{"formula": "Mg2Ni(SeO3)2Cl2", "sg": "C2/m", "xc": "r2SCAN+U", "Se–O nearest-neighbor distance [angstrom]": 1.69, "Ni–O nearest-neighbor distance [angstrom]": 2.02, "Mg–O nearest-neighbor distance [angstrom]": 2.05, "Mg–Cl nearest-neighbor distance [angstrom]": 2.47}
{"formula": "RbLiUCl6", "sg": "P-31c", "xc": "r2SCAN+U", "Li–Cl nearest-neighbor distance [angstrom]": 2.61, "U–Cl nearest-neighbor distance [angstrom]": 2.64, "Rb–Cl nearest-neighbor distance [angstrom]": 3.30}
{"formula": "ZrTaNb6", "sg": "Amm2", "xc": "r²SCAN", "distance between nearest niobium atoms [angstrom]": 2.81, "Ta–Nb nearest-neighbor distance [angstrom]": 2.88, "Zr–Nb nearest-neighbor distance [angstrom]": 2.89}
{"formula": "TiFe2Al5", "sg": "I4/mmm", "xc": "r²SCAN", "Fe–Al nearest-neighbor distance [angstrom]": 2.57, "Ti–Al nearest-neighbor distance [angstrom]": 2.72}
{"formula": "Y2ZrInN", "sg": "P4/mmm", "xc": "r²SCAN", "Zr–N nearest-neighbor distance [angstrom]": 2.24, "Y–N nearest-neighbor distance [angstrom]": 2.42, "Y–In nearest-neighbor distance [angstrom]": 3.30}
{"formula": "YScP", "sg": "I4/mmm", "xc": "r²SCAN", "Sc–P nearest-neighbor distance [angstrom]": 2.82, "Y–P nearest-neighbor distance [angstrom]": 2.97}
{"formula": "BaMg3Rh2", "sg": "Cmcm", "xc": "r²SCAN", "Mg–Rh nearest-neighbor distance [angstrom]": 2.66, "Ba–Mg nearest-neighbor distance [angstrom]": 3.26}
{"formula": "SrLaSe2", "sg": "R-3m", "xc": "r2SCAN+rVV10", "La–Se nearest-neighbor distance [angstrom]": 3.06, "Sr–Se nearest-neighbor distance [angstrom]": 3.08}
{"formula": "TaZnGa2", "sg": "I-4m2", "xc": "r²SCAN", "Ta–Ga nearest-neighbor distance [angstrom]": 2.64, "Zn–Ga nearest-neighbor distance [angstrom]": 2.64}
{"formula": "C10H24ClGaN2O2", "sg": "P-1", "xc": "r2SCAN+rVV10", "H–C nearest-neighbor distance [angstrom]": 1.09, "C–O nearest-neighbor distance [angstrom]": 1.41, "N–C nearest-neighbor distance [angstrom]": 1.47, "Ga–O nearest-neighbor distance [angstrom]": 1.85, "Ga–Cl nearest-neighbor distance [angstrom]": 2.22}
{"formula": "Heusler YAg2In", "xc": "r²SCAN", "Ag–In nearest-neighbor distance [angstrom]": 3.01, "Y–Ag nearest-neighbor distance [angstrom]": 3.01}
{"formula": "La6CoCu2", "sg": "P2_1/c", "xc": "r²SCAN", "La–Co nearest-neighbor distance [angstrom]": 2.66, "La–Cu nearest-neighbor distance [angstrom]": 2.97}
{"formula": "C8H18N3OP", "sg": "P-1", "xc": "r2SCAN+rVV10", "H–N nearest-neighbor distance [angstrom]": 1.02, "C–H nearest-neighbor distance [angstrom]": 1.09, "C–N nearest-neighbor distance [angstrom]": 1.46, "P–O nearest-neighbor distance [angstrom]": 1.49}
{"formula": "Y2PtIn3", "sg": "Pmm2", "xc": "r²SCAN", "Pt–In nearest-neighbor distance [angstrom]": 2.70, "distance between nearest indium atoms [angstrom]": 2.80, "Y–Pt nearest-neighbor distance [angstrom]": 3.02, "Y–In nearest-neighbor distance [angstrom]": 3.11}
{"formula": "LaPdAg2", "sg": "Cmcm", "xc": "r²SCAN", "Pd–Ag nearest-neighbor distance [angstrom]": 2.80, "La–Pd nearest-neighbor distance [angstrom]": 2.89}
{"formula": "Zn(NO3)2", "sg": "Pa-3", "xc": "r²SCAN", "N–O nearest-neighbor distance [angstrom]": 1.25, "Zn–O nearest-neighbor distance [angstrom]": 2.11}